{"compound": "low-density amorphous InGaZnO4 (5.24 g/cm³)", "system": "O atom (bonded to 3 In and 1 Ga; 3.04 Å from the defect) (the lower in coupling of 2 such) at an O vacancy holding one H (charge +1; as H on metal; the missing O was bonded to 2 Ga and 1 Zn; nearest metals Ga at 1.8 Å, Ga at 2.1 Å, Zn at 2.7 Å, In at 3.6 Å and In at 3.9 Å)", "method": "LAK on r²SCAN geometries", "remark": "such values missed their lab check; a learned potential made the glass", "nuclear quadrupole coupling constant C_Q of ¹⁷O [MHz]": -2.26}